Calculated properties

V₂Co₃ intermetallic (I4/mmm, #139), at 8 GPa by r²SCAN+rVV10 -> magnetic moment 0.43 μB/atom
CoNi₃Pd₂ intermetallic (P2/m, #10) by r2SCAN -> magnetic moment 0.83 μB/atom
Ti₃Cu intermetallic (Fm3̄m, #225), in the unit cell of Ti₃Ir by LDA -> magnetic moment 0.00 μB/atom
iron silver oxide (Fe₃Ag₃O₄) (R3̄m, #166) by PBEsol (remark: not the ground state) -> magnetic moment 1.09 μB/atom
barium titanium manganese selenide (Ba₂TiMnSe₆) (P3̄m1, #164), +2.25% (0001) biaxial strain by PBEsol (remark: not the ground state) -> magnetic moment 0.28 μB/atom
MnGaGe (P4/nmm), -1.6% uniaxial strain along [100] by r2SCAN -> magnetic moment 1.00 μB/atom [measured: unstrained MnGaGe (Cu2Sb type, P4/nmm): saturation moment per atom 0.553 μB]
ScZrMn₄ intermetallic (F4̄3m, #216) by AM05 -> magnetic moment 0.31 μB/atom
sodium manganese hydride (Na₃MnH₆) (R3̄, #148) by HSEsol -> magnetic moment 0.20 μB/atom
MnSiO₃ (R3̄, #148), in the unit cell of MnGeO₃ by optB88-vdW -> magnetic moment 0.00 μB/atom
iridium chromium gallium oxide (Ir₂CrGaO₈) (Immm, #71) by PBEsol -> magnetic moment 0.10 μB/atom
Heusler MnRh₂Al by PBEsol -> magnetic moment 1.01 μB/atom
Mn2GaSi (P4/mmm), on the lattice of Mn2AlSi by PBEsol -> magnetic moment 0.63 μB/atom
PtPdNi₂ intermetallic (Cmmm, #65) by HSE06 -> magnetic moment 0.76 μB/atom
Ba2V3O9 (P21), -0.5% biaxial strain in the (001) plane by HSE12 -> magnetic moment 0.07 μB/atom
CdNiC₂O₆ (R3̄, #148), +1% (0001) biaxial strain by sX-LDA -> magnetic moment 0.20 μB/atom
WVSe₂Te₂ (P3m1, #156) by HSE03 -> magnetic moment 0.17 μB/atom